Task: estimate the PBEsol ΔSCF on r²SCAN+rVV10 geometries result for a surface Hf atom (bonded to 6 O, and to N of the adsorbate; 1.0 Å below the adsorbate-free surface's top heavy atom; one of 2 alike) beside the adsorbed product of the step O-H* + ZrCp(NMe2)3 → O-Zr(C5H5)(NMe2)2* + HNMe2 on HfO2(001) (monoclinic, hydroxylated, bridging OH at 7.6 nm⁻²) (surface coverage 0.95 nm⁻²) (remark: its lab check passed, but had no case like this; its calibration, in a metal, may not carry over; the product may have lower forms; less sure for a transition metal in a compound).
Answer: Hf 4f7/2 core-level binding energy (CLBE, from the surface's pre-adsorption vacuum level, aligned to one measured peak) 21.08 eV